DFT results

Calculations on In4AlP5 [R3m] with PBEsol (remark: doubtful) yield a static dielectric constant of 13. Calculations on ScLuRb2S4 [#164] with r²SCAN yield a static dielectric constant of 12.